Crystal & Space group & System & Method & Remark & Energy of substitution [eV] \\
\hline
Ag₃AuSe₂ & I4₁32, No. 214 & Bi(Se), 1/8 substitution & hybrid DFT (HSE06) & doubtful: it includes the strain energy of another functional's geometry & 1.41 \\
barium titanate & C222₁, No. 20 & Y(Ba) (site 1 of 2), 1/6 substitution & MACE-MPA-0 (machine-learned potential) & - & -0.39 \\